Formula	Symmetry	System	Method	Result
TiRhAl2	P4/mmm	-	GGA-PBEsol	density of states within about 0.2 eV of the Fermi level 0.722 states/eV per atom; mean Fermi velocity 3.789 10⁵ m/s; shear modulus (Hill average) 69.37 GPa; Young's modulus (Hill average) 181.4 GPa; elastic constant C11 219.5 GPa; elastic constant C12 139.9 GPa
MoWC2	R-3m	-	SCAN	density of states within about 0.2 eV of the Fermi level 0.553 states/eV per atom; mean Fermi velocity 6.494 10⁵ m/s
AgCuSn2	P-3m1	-	r²SCAN	density of states within about 0.2 eV of the Fermi level 0.338 states/eV per atom; mean Fermi velocity 10.57 10⁵ m/s; shear modulus (Hill average) 29.47 GPa; Young's modulus (Hill average) 78.09 GPa; elastic constant C11 112.1 GPa; elastic constant C12 63.96 GPa
tetragonal titanium hydride	-	-	r²SCAN	density of states within about 0.2 eV of the Fermi level 0.332 states/eV per atom; mean Fermi velocity 2.672 10⁵ m/s; energy relative to the fluorite structure -4.15 meV/atom
Ti2AlC MAX phase	P63/mmc	+1.5% biaxial strain in the (0001) plane, other dimensions held	WC	density of states within about 0.2 eV of the Fermi level 0.337 states/eV per atom
fcc palladium	-	5 GPa	LDA	density of states within about 0.2 eV of the Fermi level 2.043 states/eV per atom; mean Fermi velocity 3.082 10⁵ m/s
rock salt lutetium monosulfide	-	-	GGA-PBE	density of states within about 0.2 eV of the Fermi level 0.427 states/eV per atom; mean Fermi velocity 9.102 10⁵ m/s; Drude plasma energy (mean over directions) 7.409 eV; resistivity times mean free path, ρλ (mean over directions) 9.179 10⁻¹⁶ Ω m²
fcc calcium	-	-	revPBE	density of states within about 0.2 eV of the Fermi level 1.321 states/eV per atom; mean Fermi velocity 4.072 10⁵ m/s
Si2N	P42/mnm	-	WC	density of states within about 0.2 eV of the Fermi level 0.255 states/eV per atom
tetragonal palladium(II) fluoride	-	-	GGA-PBE	density of states within about 0.2 eV of the Fermi level 0.827 states/eV per atom
B1 lanthanum phosphide	-	6 GPa	rSCAN	density of states within about 0.2 eV of the Fermi level 0.067 states/eV per atom
HfZrC2	P-6m2	-	GGA-PBEsol	density of states within about 0.2 eV of the Fermi level 0.095 states/eV per atom
antiperovskite MgCNi3	-	-	GGA-PBEsol	density of states within about 0.2 eV of the Fermi level 0.865 states/eV per atom; shear modulus (Hill average) 63.82 GPa; Young's modulus (Hill average) 172.4 GPa; elastic constant C11 353.9 GPa; elastic constant C12 112.1 GPa; elastic constant C44 40.39 GPa
alpha-tin	Fd-3m	biaxially strained by -1.2% in the (111) plane	GGA-PBE	density of states within about 0.2 eV of the Fermi level 0.076 states/eV per atom; energy relative to the unstrained cell 2.822 meV/atom; mean in-plane stress, positive in tension -0.931 GPa
LaAg	Pm-3m	-	GGA-PBE	density of states within about 0.2 eV of the Fermi level 1.114 states/eV per atom; mean Fermi velocity 4.365 10⁵ m/s
TiWMoAl5	P4/mmm	-	r²SCAN	density of states within about 0.2 eV of the Fermi level 0.654 states/eV per atom